First-principles data

Crystal, System, Method, Remark, Quadrupole coupling C_Q of ¹⁷O [MHz], Field-gradient asymmetry η
InGaZnO4 (amorphous), "O atom (bonded to 1 In, 1 Ga and 2 Zn at 1.84 to 2.14 Å), undefected host, quenched structure no. 6", r2SCAN, "such values missed their lab check; a learned potential made the glass; the sign means little, as η is near 1", 2.39, 0.94
In2O3 (amorphous), "O atom (bonded to 3 In; 3.06 Å from the defect) at an O vacancy (charge 0; the missing O was bonded to 3 In; nearest metals In at 1.7 Å, In at 2.1 Å, In at 2.3 Å, In at 3.3 Å and In at 4.0 Å)", r2SCAN, such values missed their lab check; a learned potential made the glass; the structure isn't a minimum in HSE06; it may ionize in a larger cell, 4.76, 0.38
amorphous In-Ga-O with In:Ga = 1:5, "O atom (bonded to 3 Ga; 3.81 Å from the defect) at an O vacancy holding two H (charge +2; as one H on metal and a hydroxyl; the missing O was bonded to 1 In and 3 Ga; nearest metals Ga at 1.9 Å, Ga at 2.2 Å, Ga at 2.3 Å, In at 2.5 Å and Ga at 3.6 Å)", r2SCAN, such values missed their lab check; a learned potential made the glass, 5.26, 0.22
amorphous In-Ga-Zn oxide (In:Ga:Zn = 4:2:3), "O atom (bonded to 2 In, 1 Ga and 1 Zn; to 2 In and 1 Zn without the defect; 2.56 Å from the defect) at an O vacancy holding one H (charge -1; as H on metal; the missing O was bonded to 2 In and 1 Ga; nearest metals Ga at 1.7 Å, In at 2.1 Å, Zn at 2.7 Å, In at 3.4 Å and Zn at 3.5 Å)", r2SCAN, "such values missed their lab check; a learned potential made the glass; it may ionize in a larger cell; metals trap two of the electrons, and in HSE06 such forms are almost never as stable as charge +1; includes a lasting rearrangement of the glass", -2.94, 0.85